DFT results

formula  space group  measured  functional  formation energy from the elements [eV/atom]
S<sub>6</sub>Sb<sub>3</sub>Tb  P2<sub>1</sub>/m  -  r2SCAN+rVV10  -0.85
C<sub>14</sub>H<sub>20</sub>Se<sub>4</sub>  P2<sub>1</sub>/c  -  r2SCAN+rVV10  0.07
Cl<sub>6</sub>KNaRe  P-31c  -  r2SCAN+rVV10  -1.52
high-temperature clinoenstatite (MgSiO3)  C2/c  MgSiO3 (enstatite, Pbca): formation enthalpy -1548.9 kJ/mol (298 K)  r2SCAN meta-GGA  -3.06